Calculated properties

Crystal	Space group	System	Theory	Surface energy per unit area [J m-2]
tetragonal In2Te8Zn5	I-4m2	(112) facet	r2SCAN+rVV10	0.41
tetragonal dihafnium silicide	I4/mcm	(321) facet	r2SCAN+rVV10	2.72
orthorhombic gadolinium aluminate	-	(100) facet	DFT-r2SCAN	1.66
monoclinic F8SrY2	C2/m	(001) facet	DFT-r2SCAN	0.58